Simulation summary

Stillinger-Weber (force field) gives S2TeZn3 (space group I212121) ((001) in-plane biaxial strain of +3%) an average volume per atom of 21.9 Å³/atom.